Task: estimate the HISS result for Ga8CuZn7Eu4 [I-42m, no. 121] (remark: not the ground state; doubtful: it includes the strain energy of another functional's geometry).
Answer: E_mix (ref. EuCu2Ga2 and EuZn2Ga2, both P4/nmm) 4.952 meV/atom

Q: What does HISS give for Ga2CuZnEu [I212121, no. 24] (remark: doubtful: it includes the strain energy of another functional's geometry)?
A: The E_mix (ref. EuCu2Ga2 and EuZn2Ga2, both P4/nmm) is 0.433 meV/atom.